| formula | symmetry | method | volume [Å³ per atom] |
|---|---|---|---|
| SnGeSeTe | #160 | PBE | 29 |